Calculated properties

With HSE06 hybrid DFT, we obtain for Ni₃Sn₄ in C2/m (-1.2% uniaxial strain along [100]) (remark: doubtful: the average over energy may be far from the value at the Fermi level itself, and can even change the other way) a density of states within about 0.2 eV of the Fermi level of 0.313 states/eV per atom.
Calculations on CoPtIr₂Si₅ in P3m1 with vdW-DF-cx yield a density of states within about 0.2 eV of the Fermi level of 0.446 states/eV per atom.
With MACE-MPA-0 (machine-learned potential), we obtain for KBiHfTiO₆ in F4̄3m a lowest optical phonon at the zone centre (negative if imaginary) of -228.8 cm⁻¹.
With r2SCAN meta-GGA, we obtain for ordered GeSe₀.₅Te₀.₅ in P4/mmm a volume of 24.5 Å³/atom.